Computed values

At the r²SCAN level, Zr3Ni6P5 in Pmmn shows a volume of 13.2 Å³ per atom.
At the r²SCAN level, Mg3NbFe8 in R3m shows a volume of 14.0 Å³ per atom.
At the r²SCAN level, Na2LaYO4 in P2/m shows a volume of 14.9 Å³ per atom.
According to r²SCAN, Ca5TiN4F2 in Amm2 has a volume of 15.6 Å³ per atom.
According to r²SCAN, Y2Au4GaAl3 in P-4m2 has a volume of 19.5 Å³ per atom.
According to r²SCAN, Sr5PtIn2 in Pbam has a volume of 37.7 Å³ per atom.
At the r²SCAN+rVV10 level, Sr4P2IBr in R-3m shows a volume of 32.7 Å³ per atom.
At the r²SCAN level, Ba2SrMg2In2 in R-3m shows a volume of 35.1 Å³ per atom.